compound & symmetry & method & result \\
\hline
Cd₂Li₂K₂Se₃S & C2 & GGA-PBEsol & transverse speed of sound in a polycrystal 1.524 km/s; elastic Debye temperature 175.4 K \\
WErO₄ & Cmmm & HSE06 & net magnetic moment 0.33 μB per atom \\
ordered Hf₀.₇₅Ti₀.₂₅O₂ & C2/m & DD-RSH-CAM+SOC & calculated smallest direct gap 5.557 eV \\
Al₂GaIn₂P₅ & I4̄m2 & LDA & formation energy -0.41 eV per atom \\